DFT results

KTlCeBr6 in P42nm was studied in r2SCAN+rVV10, where its E_f equals -1.61 eV/atom.
Within HSE06, CaIrTeO6 in P-31c is found to have a theoretical electronic band gap of 1.67 eV.
SrAc2HfO6 in R3 was studied in r²SCAN, where its ab-plane hole mass equals 2.6 m_0 and its m*h,∥c equals 11 m_0.
Within r²SCAN, V2Ru3In in P4/mmm is found to have a spectral reflectance R(λ) at 450 nm of 61 %, a spectral reflectance R(λ) at 550 nm of 61 %, a spectral reflectance R(λ) at 633 nm of 60 % and a spectral reflectance R(λ) at 650 nm of 60 %.
La6CuGa5 in Cmmm was studied in r²SCAN, where its plasma frequency ωp equals 2.54 eV, its root-mean-square Fermi velocity equals 2.77 ×10⁵ m/s, its resistivity–mean free path product (ρλ) equals 26.5 ×10⁻¹⁶ Ω m², its ωp,min equals 2.34 eV, its largest intraband plasma frequency equals 2.68 eV and its ρλ product along the best axis equals 25.0 ×10⁻¹⁶ Ω m².
Within r2SCAN+rVV10, Cs2LiAlAs2 in Ibam is found to have a CBM effective mass of 0.69 m_0.
La2PdPt3Ga4 in P-4m2 was studied in r²SCAN, where its Pd quadrupolar coupling magnitude equals 150 MHz and its highest Pd NQR frequency equals 45.0 MHz.
Within r2SCAN shifted to the HSE06 gap, CdReO4I in C2/m is found to have a n∞ of 1.93, a high-frequency dielectric constant of 3.72, a real refractive index (589 nm) of 2.00, a long-wavelength birefringence of 0.101, a birefringence Δn at 589 nm of 0.116 and an Abbe no. of 18.
Y4Ir3Ag in P4/mmm was studied in r²SCAN, where its ⟨V_Bader⟩(Y) equals 14.4 Å³, its ⟨V_Bader⟩(Ir) equals 28.2 Å³ and its ⟨V_Bader⟩(Ag) equals 23.8 Å³.
CoRh4Ir4 in I4/mmm was studied in r²SCAN, where its ⟨V_Bader⟩(Co) equals 9.6 Å³, its ⟨V_Bader⟩(Rh) equals 13.4 Å³ and its ⟨V_Bader⟩(Ir) equals 15.0 Å³.
Ba2IrAl in R3m was studied in r2SCAN+rVV10, where its ⟨V_Bader⟩(Ba) equals 46.0 Å³, its ⟨V_Bader⟩(Ir) equals 39.9 Å³ and its ⟨V_Bader⟩(Al) equals 12.9 Å³.
C4H18N2O9P2Zn in P-1 was studied in r2SCAN+rVV10, where its C 2p orbital occupancy per atom equals 3.0, its occupied C 2p band centre relative to the VBM equals -4.83 eV, its P 3p orbital occupancy per atom equals 1.1, its occupied P 3p band centre relative to the VBM equals -4.95 eV, its O 2p orbital occupancy per atom equals 5.1 and its occupied O 2p band centre relative to the VBM equals -2.83 eV.
Within r²SCAN, SrCu2 in C2/m is found to have a first-neighbor distance r(Cu–Cu) of 2.45 Å and a Sr–Cu nearest-neighbor distance of 3.03 Å.
CsBiMgTe3 in P21/m was studied in r2SCAN+rVV10, where its volume per atom equals 39.9 Å3/atom.
Hf2FePt in P4/mmm was studied in r²SCAN, where its volume per atom equals 17.1 Å3/atom.
LiCeHf2N4 in Cmcm was studied in r²SCAN, where its E_f equals -1.76 eV/atom.
Within r²SCAN, CuRhSe2 in P21/m is found to have an EFG Vzz (Cu) of -7.41 ×10²¹ V/m², an EFG asymmetry (Cu) of 0.28, a Cu quadrupolar coupling magnitude of 39.4 MHz, a highest Cu NQR frequency of 20.0 MHz, an EFG Vzz (Rh) of 4.82 ×10²¹ V/m² and an EFG asymmetry (Rh) of 0.14.
Within r²SCAN, Ni4AuN in C2/c is found to have an unscreened free-carrier plasma energy ħω_p of 2.83 eV, a minimum principal-axis bare plasma energy ħω_p,min of 2.43 eV, a plasmonic quality factor −ε1/ε2 at 633 nm of 0.16, a solar absorptance αs (opaque) of 40 %, a visible light transmittance of a 10 nm film of 26 % and a spectral extent of optical hyperbolicity of 0.00 eV.
NiRuSi2 in P21 was studied in r²SCAN, where its shear modulus G equals 106 GPa, its elastic modulus equals 276 GPa, its Poisson's ratio ν equals 0.30, its ρ_calc equals 7.47 g/cc, its bulk modulus (K) equals 230 GPa and its universal anisotropy index A^U equals 0.16.
Within r²SCAN, ZrPt in Pm-3m is found to have an unscreened free-carrier plasma energy ħω_p of 6.92 eV, an energy of the lowest plasmon mode of 2.68 eV, an above-plasmon transparency window width of 0.00 eV, a plasmonic quality factor −ε1/ε2 at 633 nm of 1.2, a solar absorptance αs (opaque) of 33 % and a visible light transmittance of a 10 nm film of 50 %.
Hf2Rh3In in P4/mmm was studied in r²SCAN, where its mean atoms-in-molecules (AIM) charge on Hf equals 1.71 e, its mean atoms-in-molecules (AIM) charge on Rh equals -1.29 e and its mean atoms-in-molecules (AIM) charge on In equals 0.46 e.
MgSc2S3 in P-3m1 was studied in r²SCAN, where its spectral extent of optical hyperbolicity equals 0.96 eV and its mean imaginary part of the interband dielectric function from 800 to 2500 nm equals 7.5.
Tl3PmHo2Se6 in C2/m was studied in r2SCAN+rVV10, where its mh* (⊥ ab plane) equals 0.17 m_0, its mh* along a equals 0.43 m_0 and its hole effective mass along b equals 0.43 m_0.
Ir2GaAl in Fm-3m was studied in r²SCAN, where its Al 3p orbital occupancy per atom equals 2.1 and its occupied Al 3p band center relative to the Fermi level equals -5.89 eV.